Calculated properties

bare (110) face of tungsten, reaction C3H9Si* + H2O → C3H10OSi + H* at a full inhibitor layer of chlorotrimethylsilane (bound by SiMe3Cl → SiC3H9* + Cl*; 2.0 per nm²), 1.48 nm² supercell, gas pressure 10 Pa by transition-state theory on optB88-vdW//r2SCAN+rVV10 (remark: r2SCAN+rVV10 missed its lab check on layers' densities and losses; a higher saddle may lie on the way; with estimated vibrations) => log10 k_r (reverse reaction, k_r in s⁻¹) at 250 °C -2.5, decadic logarithm of the reaction probability per incident molecule at 250 °C -4.6
O-covered TiN(111) (1 ML O in the sites the next N layer would occupy), 1/3 of the O carrying H, reaction O-H* + MoCl5 → O-MoCl4* + HCl, 0.93 nm² supercell, gas pressure 10 Pa by transition-state theory on r2SCAN+rVV10 (remark: this method missed its lab check on sticking probabilities; the saddle may be that of another motion) => log10 k_r (reverse reaction, k_r in s⁻¹) at 250 °C 12.6, decadic logarithm of the reaction probability per incident molecule at 250 °C 0.0
bare (0001) face of ruthenium, reaction Hf(NO3)4 → HfN4O12* (with its ring open) at a full inhibitor layer of acetic acid (bound by AcOH → C2H3O2* + ½ H2; 7.6 per nm²), 1.57 nm² supercell, gas pressure 10 Pa by transition-state theory on rev-vdW-DF2//r2SCAN+rVV10 (remark: not checked against measurements; a product has no bond to the surface, and might desorb; an inhibitor lifts off the surface, over an unknown barrier; includes a rearrangement of the surface; the inhibitors move aside, over an unknown barrier; with estimated vibrations) => log10 k_r (reverse reaction, k_r in s⁻¹) at 250 °C -6.2
bare (111) face of platinum, reaction Hf(NMe2)4 → C8H23HfN4* + H* (by C-H scission; Hf(NMe2)4 = tetrakis(dimethylamido)hafnium) at a full inhibitor layer of butanethiol (bound by BuSH → C4H9S* + ½ H2; 5.4 per nm²), 1.67 nm² supercell, gas pressure 10 Pa by transition-state theory on optB88-vdW//r2SCAN+rVV10 (remark: not checked against measurements; a higher saddle may lie on the way; a product has no bond to the surface, and might desorb; a surface atom is drawn up, over an unknown barrier; an unconfirmed saddle; with estimated vibrations) => log10 k_r (reverse reaction, k_r in s⁻¹) at 250 °C 7.6
amorphous HfO2 with 6.7 OH per 100 Å² of surface, reaction O-H* + Hf(OtBu)4 → O-Hf(OtBu)3* + tBuOH (Hf(OtBu)4 = tetrakis(tert-butoxo)hafnium) at a full inhibitor layer of bis(dimethylamino)dimethylsilane (bound by SiMe2(NMe2)2 + H* → SiC4H12N* + C2H7N; 1.7 per nm²), less one molecule per cell,, 1.19 nm² supercell, gas pressure 10 Pa by transition-state theory on ωB97M-V//r2SCAN+rVV10 (remark: not checked against measurements; one patch of a glass that a learned potential made; with estimated vibrations) => log10 k_r (reverse reaction, k_r in s⁻¹) at 250 °C 9.1, decadic logarithm of the reaction probability per incident molecule at 250 °C -0.3
bare (111) face of copper, reaction Ta(NMe2)5 → C10H29N5Ta* + H* (by C-H scission; Ta(NMe2)5 = pentakis(dimethylamido)tantalum) at a full inhibitor layer of acetic acid (bound by AcOH → C2H3O2* + ½ H2; 6.7 per nm²), 1.48 nm² supercell, gas pressure 10 Pa by transition-state theory on r2SCAN+rVV10 (remark: not checked against measurements; a higher saddle may lie on the way; a product has no bond to the surface, and might desorb; the inhibitors move aside, over an unknown barrier; with estimated vibrations) => log10 k_r (reverse reaction, k_r in s⁻¹) at 250 °C 4.0
bare (110) face of molybdenum, reaction MoO2Cl2 → MoOCl2* + O* at a full inhibitor layer of pyrrole (bound by pyrrole → C4H4N* + ½ H2; 4.6 per nm²), 1.54 nm² supercell, gas pressure 10 Pa by transition-state theory on r2SCAN+rVV10 (remark: not checked against measurements; from a constrained structure, not a true saddle; includes a rearrangement of the surface; the inhibitors move aside, over an unknown barrier; the top may be a constrained point on the way into the layer; with estimated vibrations) => log10 k_r (reverse reaction, k_r in s⁻¹) at 400 °C 2.8
amorphous Si3N4, surface groups: 4.3 NH2/nm² + 4.3 NH/nm², reaction N-H* + TiI4 → N-TiI3* + HI, 1.16 nm² supercell, gas pressure 10 Pa by transition-state theory on HSE06-D3(BJ)//r2SCAN+rVV10 (remark: r2SCAN+rVV10 missed its lab check on sticking probabilities; its edge-sharing tetrahedra may be unusually reactive; one patch of a glass that a learned potential made; other bonds change too; the adsorbed by-product has given its proton to another atom; the slab has a lower form) => log10 k_r (reverse reaction, k_r in s⁻¹) at 250 °C 4.6
amorphous Al2O3 with 7.2 OH per 100 Å² of surface, reaction B2H6 → B2H6* (in which its B-H bond parts), 1.11 nm² supercell, gas pressure 10 Pa by transition-state theory on optB88-vdW//r2SCAN+rVV10 (remark: r2SCAN+rVV10 missed its lab check on sticking probabilities; one patch of a glass that a learned potential made; other bonds change too; the slab has a lower form; with estimated vibrations) => log10 k_r (reverse reaction, k_r in s⁻¹) at 250 °C 4.5
amorphous WO3 with 4.1 OH per nm² (a model of tungsten's native oxide), reaction C4H9S* + H2 → BuSH + H* at a full inhibitor layer of butanethiol (bound by BuSH + OH* → C4H9S* + H2O; 4.1 per nm²), 1.46 nm² cell, gas at 10 Pa by transition-state theory on optB88-vdW//r2SCAN+rVV10 (remark: r2SCAN+rVV10 missed its lab check on layers' densities and losses; one patch of a glass that a learned potential made) => log10 k_r (reverse reaction, k_r in s⁻¹) at 250 °C 7.5, log10 of the desorption rate constant of the gaseous product in s⁻¹ at 250 °C 12.8, decadic logarithm of the reaction probability per incident molecule at 250 °C -17.3
amorphous SiO2 with 4.1 OH per nm², reaction [C2H2N3]* + HfCp(NMe2)3 → NMe2* + [C2H2N3]Hf(C5H5)(NMe2)2 (HfCp(NMe2)3 = (cyclopentadienyl)tris(dimethylamido)hafnium) at a full inhibitor layer of 1,2,4-triazole (bound by triazole + OH* → C2H2N3* + H2O; 3.4 per nm²), 1.45 nm² cell, gas at 10 Pa by transition-state theory on r2SCAN+rVV10 (remark: not checked against measurements; a higher saddle may lie on the way; an unconfirmed saddle; one patch of a glass that a learned potential made; the by-product is still bonded; the slab has a lower form; with estimated vibrations) => log10 k_r (reverse reaction, k_r in s⁻¹) at 250 °C 7.6
amorphous TiO2 with 4.1 OH per nm², reaction O-H* + Ru(PhEt)(Et-chd) → O-Ru(PhEt)(Et-chd·H)* (Ru(PhEt)(Et-chd) = (1-ethyl-1,4-cyclohexadiene)(ethylbenzene)ruthenium), 1.46 nm² cell, gas at 10 Pa by transition-state theory on HSE06-D3(BJ)//r2SCAN+rVV10 (remark: r2SCAN+rVV10 missed its lab check on sticking probabilities; a higher saddle may lie on the way; a lower path may exist; one patch of a glass that a learned potential made; the saddle covers only part of the step) => log10 k_r (reverse reaction, k_r in s⁻¹) at 250 °C 6.3